Simulation summary

Q: What does HSE06 hybrid DFT give for CoNi4Au3 [Cmmm] (remark: doubtful: the cell isn't fully relaxed)?
A: The energy of formation is -0.07 eV per atom.

Task: estimate the r²SCAN-L result for HfV2C2 [Immm].
Answer: energy of formation -0.75 eV per atom

Q: What does PET-OMAD-S (machine-learned potential) give for Ba2Ag4Sn3P [P-4m2]?
A: The energy of formation is -0.37 eV per atom.

Q: What does TM give for Sb2SSe2 [P-3m1] (remark: doubtful: it includes the strain energy of another functional's geometry)?
A: The energy of formation is -0.29 eV per atom.

Task: estimate the SevenNet-0 (machine-learned potential) result for TiRuBi2O8 [Amm2].
Answer: energy of formation -1.55 eV per atom

Q: What does MACE-MPA-0 (machine-learned potential) give for ordered TlAlSe1.5S0.5 [Pm]?
A: The energy of formation is -0.76 eV per atom.

Q: What does DFT-LDA give for BaSrYFeO6 [F-43m] (remark: doubtful: it includes the strain energy of another functional's geometry)?
A: The energy of formation is -2.85 eV per atom.

Q: What does DFT (PBEsol) give for AgCu6In [P-6m2]?
A: The energy of formation is 0.03 eV per atom.

Q: What does DFT (PBEsol) give for MgTiN2 [I4_1/amd]?
A: The energy of formation is -1.46 eV per atom.

Task: estimate the optPBE-vdW result for VCrMo2C2N2 [P-3m1].
Answer: energy of formation -0.42 eV per atom

Q: What does SCAN give for PbGe3 [P-4m2] (remark: doubtful: it includes the strain energy of another functional's geometry)?
A: The energy of formation is 0.13 eV per atom.

Task: estimate the HSE06 hybrid DFT result for Ta2Nb4As3Bi3 [Cm] (remark: doubtful: it includes the strain energy of another functional's geometry).
Answer: energy of formation -0.21 eV per atom

Task: estimate the SevenNet-0+D3(BJ) (machine-learned potential) result for NaLiZnTe2 [P3m1].
Answer: energy of formation -0.77 eV per atom

Q: What does WC give for CoPd4 [I4/m] (spin-polarized, FM) (remark: doubtful: it includes the strain energy of another functional's geometry)?
A: The energy of formation is 0.03 eV per atom.

Task: estimate the r²SCAN+rVV10 result for IrCo5Pt2 [Amm2] (remark: doubtful: it includes the strain energy of another functional's geometry).
Answer: energy of formation -0.09 eV per atom

Task: estimate the RPA@r²SCAN result for KLiZnTe2 [I-4m2] (remark: doubtful: it includes the strain energy of another functional's geometry).
Answer: energy of formation -1.02 eV per atom